DFT results

crystal & symmetry & case & method & average distance from Cu to its 11 nearest neighbors [Å] \\
\hline
MnCu & Pmma & 2/2 superlattice & GGA-PBEsol & 2.532 \\